compound; space group; case; method; nearest-neighbour Sb–S distance, charge state +3 [angstrom]; Δr(Sb) from the lattice site, q = +3 [angstrom]; nearest-neighbour Sb–S distance, charge state +2 [angstrom]; Δr(Sb) from the lattice site, q = +2 [angstrom]; nearest-neighbour Sb–S distance, charge state +1 [angstrom]; Δr(Sb) from the lattice site, q = +1 [angstrom]
cubic ordered ZnSe0.25S0.75; P-43m, No. 215; Sb substitutional on Zn (Sb_Zn), alloy with an ordered atomic arrangement; HSE; 2.38; 0.06; 2.50; 0.06; 2.61; 0.31